Computed values

a mean-field microkinetic model on rev-vdW-DF2 (worse than guessing on published processes) predicts that thermal ALD of RuSi on Ru/Si-terminated CsCl-type RuSi(110) from Ru(chd)(CO)3, then Si3H8 (doses: 10 Pa for 2 s then 100 Pa for 10 s, with 5 s purges, chd: 1,3-cyclohexadiene) (remark: this model missed its lab check; growth from the precursor alone may be false; the model has no sink for the precursor's carbon, so any that stays limits growth; no growth of RuSi, with solid SiC favoured; that may be false, as this functional puts deposition too far uphill) has a net Ru growth per cycle (100 °C) of 0.00 atoms/nm², a net Si growth per cycle (100 °C) of 0.00 atoms/nm², a net Ru growth per cycle (200 °C) of 0.00 atoms/nm², a net Si growth per cycle (200 °C) of 0.00 atoms/nm², a net Ru growth per cycle (300 °C) of 0.00 atoms/nm² and a net Si growth per cycle (300 °C) of 0.00 atoms/nm².
a mean-field microkinetic model on optB88-vdW//rev-vdW-DF2 (worse than guessing on published processes) predicts that AB-type thermal ALD of Ru on Ru(0001) (A = [RuCl2(CO)3]2, B = Al(CH3)3) (doses: 10 Pa for 2 s then 100 Pa for 10 s, with 5 s purges) (remark: this model missed its lab check; the model has no sink for the precursor's carbon, so any that stays limits growth; no growth of Ru, with solid C favoured; that may be false, as this functional puts deposition too far uphill) has a net Ru growth per cycle (100 °C) of 0.00 atoms/nm², a net Ru growth per cycle (200 °C) of 0.00 atoms/nm², a net Ru growth per cycle (300 °C) of 0.00 atoms/nm² and a net Ru growth per cycle (400 °C) of 0.00 atoms/nm².